Simulation summary

We ran transition-state theory on r2SCAN+rVV10 on the reaction O-H* + Si2Cl6 → O-Si(SiCl3)Cl2* + HCl on amorphous SiO2 surface bearing 4.1 OH groups per nm² (lateral cell area 1.45 nm², under 10 Pa of gas) (remark: this method missed its lab check on sticking probabilities; one patch of a glass that a learned potential made; the saddle may be that of another motion; the slab has a lower form) and found that its Arrhenius parameter Ea for the rate constant from the adsorbed state at 250 °C is 0.76 eV, its log10 of the pre-exponential factor for the reaction from the adsorbed state in s⁻¹ at 250 °C is 11.4, its log10 of the rate constant from the adsorbed state in s⁻¹ at 250 °C is 4.0, its log kb (base 10, backward reaction, s⁻¹) at 250 °C is 1.5 and its log10 of the reaction probability at 250 °C is -6.6.
We ran transition-state theory on optB88-vdW//r2SCAN+rVV10 on the reaction [C2H4S2]H* + MoO2Cl2 → [C2H4S2]MoO2Cl* + HCl at a full inhibitor layer of 1,2-ethanedithiol (bound by ethanedithiol + NH2* → C2H5S2* + NH3; 3.4 per nm²), less one molecule per cell, on amorphous Si3N4 surface with 4.3 NH2 nm⁻² and 4.3 NH nm⁻² (lateral cell area 1.16 nm², under 10 Pa of gas) (remark: not checked against measurements; its edge-sharing tetrahedra may be unusually reactive; one patch of a glass that a learned potential made; the reference layer relaxed to a lower form; the slab has a lower form; with estimated vibrations) and found that its Arrhenius parameter Ea for the rate constant from the adsorbed state at 400 °C is 1.00 eV, its log10 of the rate constant from the adsorbed state in s⁻¹ at 400 °C is 6.9, its log kb (base 10, backward reaction, s⁻¹) at 400 °C is 10.5 and its log10 of the reaction probability at 400 °C is -5.4.
When the reaction Mo(CO)6 → Mo(CO)5* + CO at a full inhibitor layer of butylamine (bound by BuNH2 + OH* → C4H10N* + H2O; 3.6 per nm²), less one molecule per cell, on amorphous Al2O3 surface bearing 7.2 OH groups per nm² (lateral cell area 1.11 nm², under 10 Pa of gas) is calculated with transition-state theory on HSE06-D3(BJ)//r2SCAN+rVV10 (remark: not checked against measurements; an unconfirmed saddle; one patch of a glass that a learned potential made; the slab has a lower form; with estimated vibrations), the Arrhenius parameter Ea for the rate constant from the adsorbed state at 250 °C is 1.11 eV, the log10 of the rate constant from the adsorbed state in s⁻¹ at 250 °C is 1.7, the log kb (base 10, backward reaction, s⁻¹) at 250 °C is 12.1 and the log10 of the reaction probability at 250 °C is -9.1.
We ran transition-state theory on rev-vdW-DF2//r2SCAN+rVV10 on the reaction HfCp2Cl2 → C10H9Cl2Hf* + H* (by C-H scission; HfCp2Cl2 = dichlorobis(cyclopentadienyl)hafnium) at a full inhibitor layer of aniline (bound by aniline → C6H6N* + ½ H2; 1.9 per nm²) on bare Ru(0001) slab (lateral cell area 1.57 nm², under 10 Pa of gas) (remark: not checked against measurements; with estimated vibrations) and found that its Arrhenius parameter Ea for the rate constant from the adsorbed state at 250 °C is 0.53 eV, its log10 of the rate constant from the adsorbed state in s⁻¹ at 250 °C is 8.0, its log kb (base 10, backward reaction, s⁻¹) at 250 °C is 8.4 and its log10 of the reaction probability at 250 °C is -1.8.
We ran transition-state theory on r2SCAN+rVV10 on the reaction MoCl5 → MoCl4* + Cl* at a full inhibitor layer of trimethylamine (bound by NMe3 → C3H8N* + ½ H2; 3.4 per nm²), less one molecule per cell, on bare W(110) slab (lateral cell area 1.48 nm², under 10 Pa of gas) (remark: not checked against measurements; an unconfirmed saddle; with estimated vibrations) and found that its Arrhenius parameter Ea for the rate constant from the adsorbed state at 400 °C is 0.10 eV, its log10 of the pre-exponential factor for the reaction from the adsorbed state in s⁻¹ at 400 °C is 13.2, its log10 of the rate constant from the adsorbed state in s⁻¹ at 400 °C is 12.5 and its log10 of the reaction probability at 400 °C is 0.0.
When the reaction O-H* + AlMe3 → O-AlMe2* + CH4 (AlMe3 = trimethylaluminium) on amorphous HfO2 with 6.7 OH per nm² (1.19 nm² cell, gas at 10 Pa) is calculated with transition-state theory on optB88-vdW//r2SCAN+rVV10 (remark: r2SCAN+rVV10 missed its lab check on sticking probabilities; one patch of a glass that a learned potential made), the Arrhenius parameter Ea for the rate constant from the adsorbed state at 250 °C is 0.25 eV, the log10 of the rate constant from the adsorbed state in s⁻¹ at 250 °C is 10.7, the log kb (base 10, backward reaction, s⁻¹) at 250 °C is -7.6 and the log10 of the reaction probability at 250 °C is 0.0.
When the reaction MoCl5 → MoCl4* + Cl* at a full inhibitor layer of thiophene (bound by thiophene → C4H3S* + ½ H2; 3.9 per nm²), less one molecule per cell, on clean (100)-oriented TiN surface (lateral cell area 1.78 nm², under 10 Pa of gas) is calculated with transition-state theory on r2SCAN+rVV10 (remark: not checked against measurements; with estimated vibrations), the Arrhenius parameter Ea for the rate constant from the adsorbed state at 400 °C is 0.32 eV, the log10 of the pre-exponential factor for the reaction from the adsorbed state in s⁻¹ at 400 °C is 13.2, the log10 of the rate constant from the adsorbed state in s⁻¹ at 400 °C is 10.8 and the log kb (base 10, backward reaction, s⁻¹) at 400 °C is 7.5.